Simulation summary

With r2SCAN, we obtain for IrCo2Fe [P4/mmm, tetragonal] a volume per atom of 12.4 Å³/atom.